Task: estimate the transition-state theory on rev-vdW-DF2//r2SCAN+rVV10 result for the etch step (*O)2SiF2 + ClF3(g) → (*O)SiF3 + *OClF2 (ClF3 breaking the Si-O back bond; once the site has reacted with 1 HF) on (101) surface of α-cristobalite SiO₂ with 4.9 fluorine atoms per square nanometer (computational cell spanning 1.63 nm² in the surface plane) (remark: r2SCAN+rVV10 missed its lab check on barriers; a lower path may exist).
Answer: common logarithm of the rate in s⁻¹ per empty site for crossing the barrier from the gas at 1 Torr and 25 °C -9.2, common logarithm of the rate in s⁻¹ per empty site for crossing the barrier from the gas at 1 Torr and 250 °C -5.1, common logarithm of the rate in s⁻¹ per empty site for crossing the barrier from the gas at 1 Torr and 600 °C -2.7, log10 k (k in s⁻¹, reaction from the adsorbed state, 25 °C) -1.7, log10 k (k in s⁻¹, reaction from the adsorbed state, 250 °C) 3.7 and log10 k (k in s⁻¹, reaction from the adsorbed state, 600 °C) 6.6

Task: estimate the transition-state theory on r2SCAN+rVV10 result for the reaction SiH2Cl2(g) → SiH2Cl* + Cl* (dissociative adsorption; the two halves go to the two atoms of one dimer) at whichever two nearby dimer atoms give the lowest path (bare Si and bare Si) on adsorbate-free Si(001)-(2×1) strained biaxially by +1.5% in the surface plane (cell cross-section 2.44 nm² parallel to the surface) (remark: this method missed its lab check on barriers; a barrierless path may exist).
Answer: lg(r/s⁻¹) per free surface site, gas → TS, 1 Torr, 400 °C 2.8, lg(r/s⁻¹) per free surface site, gas → TS, 1 Torr, 600 °C 2.5, lg(r/s⁻¹) per free surface site, gas → TS, 1 Torr, 800 °C 2.4, lg(r/s⁻¹) per free surface site, gas → TS, 1 Torr, 1000 °C 2.3, log10 of the surface reaction rate constant in s⁻¹, starting from the adsorbed state, at 400 °C 11.0 and log10 of the surface reaction rate constant in s⁻¹, starting from the adsorbed state, at 600 °C 11.2

Task: estimate the transition-state theory on RPBE//r2SCAN+rVV10 result for the ligand transfer F* + SiCl2(CH3)2 → Cl* + SiFCl(CH3)2, which hands Cl to a top Al atom (originally bonded to 5 F) on alpha-AlF₃ (011̄2), 5-fold coordinated site (simulation cell with a 1.92 nm² cross-section parallel to the surface) (remark: r2SCAN+rVV10 missed its lab check on barriers; the products lie above the transition state).
Answer: log10 of the pseudo-first-order rate constant in s⁻¹ per free site, from the gas at 1 Torr and 250 °C -7.0 and log10 of the pseudo-first-order rate constant in s⁻¹ per free site, from the gas at 1 Torr and 350 °C -5.9

Q: What does transition-state theory on r2SCAN+rVV10 give for the etch step (*Ge)2(*SiH)GeH + H2O(g) → (*Ge)(*SiH)GeH(OH) + *GeH (H2O breaking the Ge-Ge back bond) on Si₀.₅Ge₀.₅(100) (2×1) reconstruction with one H on each atom of the dimers (simulation cell with a 1.22 nm² cross-section parallel to the surface) (remark: this method missed its lab check on barriers; one random arrangement of the alloy)?
A: The log10 of the pseudo-first-order rate constant in s⁻¹ per free site, from the gas at 1 Torr and 25 °C is -20.5, the log10 of the pseudo-first-order rate constant in s⁻¹ per free site, from the gas at 1 Torr and 250 °C is -10.7, the log10 of the pseudo-first-order rate constant in s⁻¹ per free site, from the gas at 1 Torr and 600 °C is -5.3, the log10 of the surface reaction rate constant in s⁻¹ at 25 °C, from the adsorbed state is -14.9 and the log10 of the surface reaction rate constant in s⁻¹ at 250 °C, from the adsorbed state is -3.8.

Q: What does transition-state theory on RPBE//r2SCAN+rVV10 give for the reaction H2S(g) → SH* + H* (dissociative adsorption) at two bonded surface atoms (bare Ge and bare Ge) on H-covered Ge(110) surface, apart from the reacting sites (cell cross-section 1.36 nm² parallel to the surface) (remark: r2SCAN+rVV10 missed its lab check on barriers)?
A: The lg(r/s⁻¹) per free surface site, gas → TS, 1 Torr, 300 °C is -1.4, the lg(r/s⁻¹) per free surface site, gas → TS, 1 Torr, 400 °C is -0.9 and the lg(r/s⁻¹) per free surface site, gas → TS, 1 Torr, 500 °C is -0.5.

Q: What does transition-state theory on HSE06-D3(BJ)//r2SCAN+rVV10 give for the reaction N2(g) → N2* (addition to dangling bonds; one N atom bonds to each site) at two neighbouring top atoms (bare Si and bare Si) on otherwise H-covered (0001) surface of 4H-SiC (cell cross-section 0.98 nm² parallel to the surface) (remark: r2SCAN+rVV10 missed its lab check on barriers; a spin crossing wasn't calculated; its electronic state is in doubt)?
A: The lg(r/s⁻¹) per free surface site, gas → TS, 1 Torr, 1100 °C is 3.5, the lg(r/s⁻¹) per free surface site, gas → TS, 1 Torr, 1350 °C is 3.6 and the lg(r/s⁻¹) per free surface site, gas → TS, 1 Torr, 1600 °C is 3.7.